Calculated properties

According to HSE06, interstitial O in amorphous InGaZnO4 of low density (5.53 g/cm³) (at a site where it rests at charge 0 as a peroxide ion, with O bonded to Ga at 1.91 Å, Zn at 2.02 Å, and O bonded to Zn at 1.90 Å, In at 2.20 Å) (remark: a learned potential made the glass; not checked against measurements, and a related check on crystals missed; one site in one model) has a transition level above valence band (0/-2) of 1.38 eV.